Calculated properties

## beta-nickel monoaluminide(110) surface, 16.2 Å thick
PBE results
density of states within about 0.2 eV of the Fermi level: 0.486 states/eV per atom

## orthorhombic CoNiGeSi(010) surface (Pmn21, #31), 5.3 Å thick
PW91 results
density of states within about 0.2 eV of the Fermi level: 1.031 states/eV per atom

## monoclinic Ni3Al2Sb2(010) surface (Cm, #8), 3.9 Å thick
PBE results
density of states within about 0.2 eV of the Fermi level: 0.685 states/eV per atom

## ZrN (P63/mmc), (10-10) surface, 10.9 Å film
PBEsol results
density of states within about 0.2 eV of the Fermi level: 0.393 states/eV per atom

## gold(001) surface, 6.1 Å thick
rSCAN results
density of states within about 0.2 eV of the Fermi level: 0.281 states/eV per atom

## lautite (CuAsS) (Pnma, #62), (001) surface, 10.7 Å thick
r2SCAN results
density of states within about 0.2 eV of the Fermi level: 0.425 states/eV per atom

## beta-MoGe2 (I4/mmm), (110) surface, 9.4 Å film
PBE results
density of states within about 0.2 eV of the Fermi level: 0.663 states/eV per atom

## Mn3Si (Fm-3m), (110) surface, 8.0 Å film
revPBE results
remark: doubtful
density of states within about 0.2 eV of the Fermi level: 0.878 states/eV per atom
spin polarisation near the Fermi level: 23.89 %
largest spin moment on one atom: 2.393 μB

## B2 RuAl (Pm-3m), (110) surface, 4.2 Å film
PBE results
density of states within about 0.2 eV of the Fermi level: 1.573 states/eV per atom

## CoCu2 (P-3m1), (11-20) surface, 5.0 Å film
PBE results
density of states within about 0.2 eV of the Fermi level: 0.772 states/eV per atom
spin polarisation near the Fermi level: -51.65 %
largest spin moment on one atom: 1.820 μB

## tetragonal LaRu2P2 (I4/mmm, #139)
PBEsol results
density of states within about 0.2 eV of the Fermi level: 0.528 states/eV per atom

## hexagonal TaMoCN(11-20) surface (P-6m2, #187), 5.8 Å thick
PBEsol results
density of states within about 0.2 eV of the Fermi level: 0.533 states/eV per atom

## RuCuAg (I4mm), (100) surface, 3.9 Å film
PBEsol results
density of states within about 0.2 eV of the Fermi level: 1.337 states/eV per atom

## orthorhombic PdNiSi2(010) surface (Pmmn, #59), 9.9 Å thick
r2SCAN results
density of states within about 0.2 eV of the Fermi level: 0.315 states/eV per atom

## Cu2Sb-type MnAlGe (P4/nmm)
PBEsol results
density of states within about 0.2 eV of the Fermi level: 0.563 states/eV per atom
spin polarisation near the Fermi level: -36.10 %
largest spin moment on one atom: 1.818 μB
experimental value: ordered moment = 1.7 μB (Cu2Sb type, for Mn, M(I) site)

## hexagonal LiPd (P-6m2, #187)
PBEsol results
density of states within about 0.2 eV of the Fermi level: 0.324 states/eV per atom
mean Fermi velocity: 7.491 10⁵ m/s

## L12 Ni3Fe (Pm-3m), (111) surface, 8.2 Å film
PBE results
density of states within about 0.2 eV of the Fermi level: 0.873 states/eV per atom
largest spin moment on one atom: 2.955 μB

## Ni, (111) film, about 14 Å thick, with Fe for the outermost Ni
LDA results
remark: doubtful
density of states within about 0.2 eV of the Fermi level: 1.502 states/eV per atom
spin polarisation near the Fermi level: -58.77 %
largest spin moment on one atom: 2.092 μB

## tetragonal tungsten disilicide(001) surface (I4/mmm, #139), 3.9 Å thick
PW91 results
density of states within about 0.2 eV of the Fermi level: 1.132 states/eV per atom

## V2Cl (C222), (001) surface, 11.5 Å film
r2SCAN+rVV10 results
density of states within about 0.2 eV of the Fermi level: 1.532 states/eV per atom

## trigonal Co2NiSi6(11-20) surface (P-3m1, #164), 5.7 Å thick
LDA results
density of states within about 0.2 eV of the Fermi level: 0.528 states/eV per atom

## PtCu2 (P-3m1), (11-20) surface, 4.0 Å film
LDA (VWN) results
density of states within about 0.2 eV of the Fermi level: 0.867 states/eV per atom

## monoclinic AgAl3 (P2/c, #13)
LDA results
density of states within about 0.2 eV of the Fermi level: 0.361 states/eV per atom

## NiS, (001) film, about 14 Å thick
LDA results
density of states within about 0.2 eV of the Fermi level: 0.788 states/eV per atom

## C49 titanium disilicide(001) surface (Cmcm, #63), 8.9 Å thick
LDA results
remark: doubtful
density of states within about 0.2 eV of the Fermi level: 0.358 states/eV per atom

## trigonal Ge2Sn (P-3m1, #164)
r2SCAN results
density of states within about 0.2 eV of the Fermi level: 0.064 states/eV per atom

## rhombohedral NaMoO2(11-20) surface (R-3m, #166), 4.2 Å thick
r2SCAN results
density of states within about 0.2 eV of the Fermi level: 0.515 states/eV per atom

## WMo (Cmme), (110) surface, 7.7 Å film
PBE+rVV10L results
density of states within about 0.2 eV of the Fermi level: 0.909 states/eV per atom

## palladium(110) surface, 4.1 Å thick
PBE results
density of states within about 0.2 eV of the Fermi level: 2.651 states/eV per atom

## orthorhombic PdNiGe2(100) surface (Pmn21, #31), 7.0 Å thick
LDA results
density of states within about 0.2 eV of the Fermi level: 0.461 states/eV per atom

## rhombohedral PtAg3Cu4(11-20) surface (R3m, #160), 4.1 Å thick
PBEsol results
remark: doubtful
density of states within about 0.2 eV of the Fermi level: 0.434 states/eV per atom

## trigonal hafnium ditelluride (P-3m1, #164), 2D slab, number of layers: 4
LDA results
density of states within about 0.2 eV of the Fermi level: 0.306 states/eV per atom